Formula	Symmetry	Theory	Result	lab value
Te2O3F2	#2	r²SCAN+D4	density 5.61 g/cc; decomposition energy (negative if stable) -18 meV/atom	-
beta-tungsten oxide (W10O29)	-	r²SCAN+U	density 7.08 g/cc; decomposition energy (negative if stable) 8 meV/atom; Fermi-level density of states 0.09 per eV per atom	density 7.16 g/cm³ (monoclinic, X-ray density)
SnLa2Se	#166	DFT (r2SCAN)	density 6.07 g/cc; decomposition energy (negative if stable) 33 meV/atom; energy of cohesion 4.98 eV atom⁻¹; Fermi-level density of states 0.27 per eV per atom	-
AlGa5Ti4	#83	DFT (r2SCAN)	density 6.04 g/cc; decomposition energy (negative if stable) -2 meV/atom; energy of cohesion 4.16 eV atom⁻¹; Fermi-level density of states 0.52 per eV per atom	-
Zr2HfYN4	#160	DFT (r2SCAN)	density 8.43 g/cc; decomposition energy (negative if stable) 25 meV/atom; energy of cohesion 7.07 eV atom⁻¹; Fermi-level density of states 0.29 per eV per atom	-
Cd5Ag5La2	#47	DFT (r2SCAN)	density 8.47 g/cc; decomposition energy (negative if stable) 8 meV/atom; energy of cohesion 2.57 eV atom⁻¹; Fermi-level density of states 0.55 per eV per atom	-
Sr3P4	Fdd2	DFT (r2SCAN)	density 3.51 g/cc; decomposition energy (negative if stable) -16 meV/atom; energy of cohesion 3.85 eV atom⁻¹	-
Co7Zr4Ge6	#229	DFT (r2SCAN)	density 8.32 g/cc; decomposition energy (negative if stable) -16 meV/atom; energy of cohesion 5.17 eV atom⁻¹; Fermi-level density of states 0.39 per eV per atom	-
MgSb2Te4	#166	r²SCAN+rVV10	density 5.92 g/cc; decomposition energy (negative if stable) 14 meV/atom; energy of cohesion 2.86 eV atom⁻¹	-
BiIn2Te3	P-3m1	r²SCAN+rVV10	density 7.23 g/cc; decomposition energy (negative if stable) 55 meV/atom; energy of cohesion 2.87 eV atom⁻¹; Fermi-level density of states 0.42 per eV per atom	-
Ag2SiO3	Cmc21	DFT (r2SCAN)	density 5.86 g/cc; decomposition energy (negative if stable) 54 meV/atom; energy of cohesion 4.69 eV atom⁻¹	Ag2SiO3 (orthorhombic, P212121): density 6070 kg/m³
Pd20Mn3P6	#225	DFT (r2SCAN)	density 9.53 g/cc; decomposition energy (negative if stable) 2 meV/atom; energy of cohesion 4.38 eV atom⁻¹; Fermi-level density of states 0.29 per eV per atom	-
NiNbB2	#62	DFT (r2SCAN)	density 7.52 g/cc; decomposition energy (negative if stable) -34 meV/atom; energy of cohesion 6.54 eV atom⁻¹; Fermi-level density of states 0.23 per eV per atom	-
Sn2Cu2Ba	#12	r²SCAN+rVV10	density 6.98 g/cc; decomposition energy (negative if stable) 34 meV/atom; energy of cohesion 3.89 eV atom⁻¹; Fermi-level density of states 0.43 per eV per atom	-
Fe4DyB	#191	DFT (r2SCAN)	density 8.42 g/cc; decomposition energy (negative if stable) 16 meV/atom; Fermi-level density of states 0.39 per eV per atom	-
LaIrIn2	Cmcm	DFT (r2SCAN)	density 9.96 g/cc; decomposition energy (negative if stable) -10 meV/atom; energy of cohesion 4.66 eV atom⁻¹; Fermi-level density of states 0.46 per eV per atom	-